Calculated properties

crystal  space group  theory  second-order elastic constant C11 [GPa]  second-order elastic constant C12 [GPa]  second-order elastic constant C13 [GPa]  second-order elastic constant C33 [GPa]  second-order elastic constant C44 [GPa]  second-order elastic constant C14 [GPa]
Nb₃MoGa₂C₂  P3m1  r2SCAN  317  97.7  154  289  147  3.3